Q: What does r2SCAN+rVV10 with HSE06 band edges give for F-43m GaP(110) on Pa-3 RuS2(100), fit 2?
A: The ΔE$_{v}$ (GaP relative to RuS$_{2}$) is 0.639 eV and the ΔE$_{c}$ (GaP relative to RuS$_{2}$) is 1.10 eV.

Q: What does r2SCAN+rVV10 give for orthorhombic InGaN$_{2}$ (010) [wurtzite (10-10)] on an orthorhombic SrGd$_{2}$O$_{4}$ (101) substrate?
A: The work of separation W$_{sep}$ is 1.42 J/m², the shortest interatomic distance across the interface is 2.14 Å and the interface dipole (ID) is 1.39 eV.

Task: estimate the r2SCAN result for an orthorhombic Mo$_{3}$Ti(015) slab (Immm, #71).
Answer: vacuum work function 3.94 eV

Task: estimate the r2SCAN+rVV10 result for bcc cesium (110) on a tetragonal Zr$_{3}$Si (110) substrate.
Answer: work of separation W$_{sep}$ 0.737 J/m², shortest interatomic distance across the interface 3.91 Å and ΔΦ (Cs relative to Zr$_{3}$Si) -1.73 eV

Task: estimate the r2SCAN+rVV10 with HSE06 band edges result for P-3m1 Nd2O2Se(01-11) on I-42d CuGaS2(101) (remark: 4f levels left out).
Answer: ΔE$_{v}$ (Nd$_{2}$O$_{2}$Se relative to CuGaS$_{2}$) 0.181 eV and ΔE$_{c}$ (Nd$_{2}$O$_{2}$Se relative to CuGaS$_{2}$) 0.980 eV

Task: estimate the r2SCAN+rVV10 result for Pm-3m ZrRh3(111) on P63/mmc MoS2(0001).
Answer: shortest interatomic distance across the interface 2.31 Å and interface dipole (ID) -0.255 eV

Q: What does r2SCAN+rVV10 give for fcc platinum (111) on a silica (101) [I$\bar{4}$2d] substrate?
A: The shortest interatomic distance across the interface is 2.12 Å.

Task: estimate the r2SCAN result for tetragonal nickel antimonate (P4$_{2}$/mnm, #136).
Answer: pressure coefficient of the highest zone-center phonon frequency 5.92 cm⁻¹ per GPa, mode Grüneisen parameter of the highest-frequency zone-center phonon 1.49, pressure slope dν/dP of the highest-wavenumber Raman band 5.92 cm⁻¹ per GPa, lowest Grüneisen coefficient of Brillouin-zone-centre vibrations with frequencies exceeding 50 cm⁻¹ -5.65, hydrostatic bulk modulus 200 GPa and highest zone-centre vibrational wavenumber excluding the longitudinal-optical (LO) shift 792 cm⁻¹

Task: estimate the r2SCAN+rVV10 result for cubic LuMg (111) on a tetragonal CoPt (101) substrate.
Answer: work of separation W$_{sep}$ 4.07 J/m², shortest interatomic distance across the interface 2.63 Å and ΔΦ (LuMg relative to CoPt) -2.10 eV

Task: estimate the r2SCAN+rVV10 result for tetragonal zinc germanium arsenide (110) on a cubic silicon (110) substrate.
Answer: work of separation W$_{sep}$ 2.55 J/m², shortest interatomic distance across the interface 2.33 Å and interface dipole (ID) -0.237 eV

Task: estimate the r2SCAN+rVV10 with HSE06 band edges result for a cubic hafnium oxide (110)/cubic MgSe$_{2}$ (110) heterostructure.
Answer: ΔE$_{v}$ (HfO$_{2}$ relative to MgSe$_{2}$) -2.41 eV and ΔE$_{c}$ (HfO$_{2}$ relative to MgSe$_{2}$) 0.353 eV

Q: What does r2SCAN+rVV10 give for rhombohedral molybdenum disulfide (0001) on a hexagonal zinc oxide (0001)B substrate, fit 2?
A: The work of separation W$_{sep}$ is 0.679 J/m² and the shortest interatomic distance across the interface is 2.27 Å.

Task: estimate the r2SCAN+rVV10 result for orthorhombic sodium pentasulfide (011) on a cubic silicon (100) substrate.
Answer: work of separation W$_{sep}$ 1.43 J/m², shortest interatomic distance across the interface 2.06 Å and interface dipole (ID) -0.312 eV

Q: What does r2SCAN+rVV10 with HSE06 band edges give for a cubic magnesium germanide (111)/cubic silicon (110) heterostructure, fit 3?
A: The ΔE$_{v}$ (Mg$_{2}$Ge relative to Si) is 0.282 eV and the ΔE$_{c}$ (Mg$_{2}$Ge relative to Si) is -0.413 eV.

Q: What does r2SCAN+rVV10 give for P42/mnm MgF2(110) on P21/c BaO2H2(001)?
A: The work of separation W$_{sep}$ is 1.05 J/m² and the shortest interatomic distance across the interface is 1.82 Å.

Q: What does r2SCAN give for rhombohedral AlO$_{6}$Sc$_{3}$ (R3, #146)?
A: The cell volume per atom is 10.8 Å³ per atom.

Q: What does r2SCAN+rVV10 give for Fm-3m NiSi2(111) on P63/mmc Tb(0001), fit 3?
A: The work of separation W$_{sep}$ is 3.92 J/m², the shortest interatomic distance across the interface is 2.83 Å and the ΔΦ (NiSi$_{2}$ relative to Tb) is 1.06 eV.

Task: estimate the HSE06 result for rhombohedral CaGa$_{2}$O$_{7}$Sb$_{2}$ (R32, #155).
Answer: electron complexity factor (HSE06) 7.3, smallest principal electron effective mass (HSE06) 0.60 m_0, minimum vertical separation between the two lowest conduction bands near the CBM (HSE06) 1.23 eV, assured n-type complexity factor calculated with the HSE06 hybrid functional 7.3, assured DOS mass m$_{d}$* for electrons from HSE06 3.40 m_0 and minimum direct CB1–CB2 splitting near the CBM (HSE06, up to 5 eV) 1.23 eV

Task: estimate the r2SCAN result for the yttrium/AlGaAs$_{2}$ (110) contact.
Answer: specific interfacial energy -2.44 J/m²

Task: estimate the r2SCAN+rVV10 result for rhombohedral B$_{13}$C$_{2}$ (01$\bar{1}$5) on a cubic silicon (110) substrate (remark: this method failed a lab check: work of separation).
Answer: work of separation W$_{sep}$ 3.25 J/m²

Task: estimate the HSE06+SOC result for Zn0.375Cd0.625Se/Hg0.25Zn0.3125Cd0.4375Se on InP(001).
Answer: ΔE$_{c}$ (Hg$_{0.25}$Zn$_{0.3125}$Cd$_{0.4375}$Se relative to Zn$_{0.375}$Cd$_{0.625}$Se) -0.360 eV, ΔE$_{v}$ (Zn$_{0.375}$Cd$_{0.625}$Se relative to Hg$_{0.25}$Zn$_{0.3125}$Cd$_{0.4375}$Se) -0.177 eV, calculated E$_{g}$(Zn$_{0.375}$Cd$_{0.625}$Se) 1.62 eV and calculated E$_{g}$(Hg$_{0.25}$Zn$_{0.3125}$Cd$_{0.4375}$Se) 1.08 eV

Q: What does r2SCAN give for a monoclinic HfN$_{5}$Y$_{4}$(101) slab (C2/m, #12)?
A: The E$_{surf}$ is 1.24 J/m².

Task: estimate the HSE06+SOC result for the interface of InGaAs (In fraction 0.5) with ZnCdSe (Zn fraction 0.5), (110) orientation, at the in-plane lattice constant of InP (remark: this method failed a lab check: barrier for electrons).
Answer: ΔE$_{c}$ (Zn$_{0.5}$Cd$_{0.5}$Se relative to In$_{0.5}$Ga$_{0.5}$As) 0.183 eV

Task: estimate the r2SCAN+rVV10 result for Fm-3m Pd(110) on Pnma YScO3(100) (remark: this method failed a lab check: work of separation).
Answer: work of separation W$_{sep}$ 1.70 J/m²

Task: estimate the r2SCAN+rVV10 with HSE06 band edges result for Cmc21 Ge2ON2(110) on Pmc21 ScAlN2(010) [wurtzite (10-10)], fit 2.
Answer: ΔE$_{v}$ (Ge$_{2}$ON$_{2}$ relative to ScAlN$_{2}$) -0.660 eV and ΔE$_{c}$ (Ge$_{2}$ON$_{2}$ relative to ScAlN$_{2}$) -0.412 eV

Q: What does r2SCAN+rVV10 give for I4/mcm CoSn2(110) on P-6m2 WC(10-10)?
A: The work of separation W$_{sep}$ is 3.00 J/m², the shortest interatomic distance across the interface is 1.94 Å and the ΔΦ (CoSn$_{2}$ relative to WC) is -1.08 eV.

Q: What does r2SCAN+rVV10 give for monoclinic tantalum diantimonide (20$\bar{1}$) on a cubic titanium carbide (100) substrate?
A: The work of separation W$_{sep}$ is 1.42 J/m², the shortest interatomic distance across the interface is 2.19 Å and the ΔΦ (TaSb$_{2}$ relative to TiC) is 0.278 eV.

Task: estimate the r2SCAN+rVV10 result for P6/mmm ThNi2(0001) on P-3m1 SrMg2N2(0001).
Answer: shortest interatomic distance across the interface 1.92 Å and interface dipole (ID) 2.56 eV

Q: What does HSE06+SOC give for the interface of In$_{0.1875}$Al$_{0.125}$Ga$_{0.6875}$As with In$_{0.125}$Al$_{0.5}$Ga$_{0.375}$As$_{0.8125}$Sb$_{0.1875}$, (001) orientation, at the in-plane lattice constant of GaAs?
A: The ΔE$_{c}$ (In$_{0.125}$Al$_{0.5}$Ga$_{0.375}$As$_{0.8125}$Sb$_{0.1875}$ relative to In$_{0.1875}$Al$_{0.125}$Ga$_{0.6875}$As) is 0.329 eV, the ΔE$_{v}$ (In$_{0.1875}$Al$_{0.125}$Ga$_{0.6875}$As relative to In$_{0.125}$Al$_{0.5}$Ga$_{0.375}$As$_{0.8125}$Sb$_{0.1875}$) is -0.0659 eV, the calculated E$_{g}$(In$_{0.1875}$Al$_{0.125}$Ga$_{0.6875}$As) is 1.23 eV and the calculated E$_{g}$(In$_{0.125}$Al$_{0.5}$Ga$_{0.375}$As$_{0.8125}$Sb$_{0.1875}$) is 1.49 eV.

Task: estimate the r2SCAN+rVV10 with HSE06 band edges result for monolayer indium oxychloride stacked on monolayer phosphorene.
Answer: ΔE$_{c}$ (InOCl relative to phosphorene) -0.617 eV

Q: What does r2SCAN+rVV10 with HSE06 band edges give for an orthorhombic Ba$_{2}$ZnBi$_{2}$ (010)/cubic cesium tellurium chloride (100) heterostructure?
A: The ΔE$_{v}$ (Ba$_{2}$ZnBi$_{2}$ relative to Cs$_{2}$TeCl$_{6}$) is 3.27 eV and the ΔE$_{c}$ (Ba$_{2}$ZnBi$_{2}$ relative to Cs$_{2}$TeCl$_{6}$) is 0.115 eV.

Q: What does r2SCAN+rVV10 with HSE06 band edges give for an antifluorite sodium oxide (111)/orthorhombic Ca$_{3}$AsN (110) heterostructure?
A: The ΔE$_{v}$ (Na$_{2}$O relative to Ca$_{3}$AsN) is -2.08 eV and the ΔE$_{c}$ (Na$_{2}$O relative to Ca$_{3}$AsN) is -0.122 eV.